Simulation summary

[r²SCAN+rVV10 with HSE06 band edges] cubic NiAl (111)/rhombohedral RbSmO2 (0001) Schottky contact (remark: this method failed a lab check: a barrier's change between two metals on one substrate; 4f levels left out): electron barrier height = 4.19 eV, hole barrier height = 0.69 eV
[r²SCAN+rVV10 with HSE06 band edges] Ni (001) bonded to NaF (001): electron barrier height = 3.42 eV
[HSE] interfacial tellurium impurity on silicon lattice sites, TiSi(001) on Si(111), 1.95·10¹⁴ at./cm² (remark: this method puts another site lower; a lone dopant may differ; an idealized interface; the same calculation in r2SCAN failed its lab check): electron Schottky barrier height = 0.15 eV, Φ_Bp = 1.00 eV
[r²SCAN with HSE06 band edges] LaRh2/InGaP2 (001) metal-semiconductor junction (remark: this method failed its lab check): electron barrier height = 0.72 eV, hole barrier height = 1.01 eV
[r²SCAN with hybrid band edges] a-Ga2Hf2O7 deposited on Si3Ge (remark: a learned potential made the glass; this method failed its lab check): conduction band offset (CBO, Ga2Hf2O7 relative to Si3Ge) = 1.142 eV, valence band offset (VBO, barrier for holes) = 3.539 eV
[r²SCAN+rVV10 with HSE06 band edges] rhombohedral NiS (11-20)/tetragonal Rb2CaH4 (001) Schottky contact (remark: this method failed a lab check: a barrier's change between two metals on one substrate): electron barrier height = 3.33 eV, hole barrier height = 1.09 eV
[HSE] B_Ge or B_Si substitutional defect at the PtSi(110)/Si0.5Ge0.5(111) interface, 1.25·10¹⁴ at./cm² (remark: the Fermi level reaches a band edge; an idealized interface; the same calculation in r2SCAN failed its lab check): electron Schottky barrier height = 1.00 eV, Φ_Bp = -0.08 eV
[r²SCAN with hybrid band edges] a-Hf0.7Mg0.3O1.7 deposited on 4H-SiC (remark: a learned potential made the glass; this method failed a lab check: barrier for electrons): conduction band offset (CBO, Hf0.7Mg0.3O1.7 relative to 4H-SiC) = 0.881 eV
[r²SCAN with HSE06 band edges] MnCoSi/Si (110) metal-semiconductor junction (remark: this method failed its lab check): electron barrier height = 0.31 eV, hole barrier height = 0.81 eV
[r²SCAN+rVV10 with HSE06 band edges] ML PtSe2 on a W (110) electrode (remark: the sheet didn't stay whole; this method failed a lab check: a barrier's change between two contacts, against spectra): electron barrier height = 1.18 eV, hole barrier height = 0.561 eV
[r²SCAN+rVV10 with HSE06 band edges] Pt (111) bonded to rutile-type GeO2 (100): electron barrier height = 0.07 eV
[r²SCAN with HSE06 band edges] MoRh3/AlGaN2 (000-1) metal-semiconductor junction (remark: this method failed its lab check): electron barrier height = 1.69 eV, hole barrier height = 2.49 eV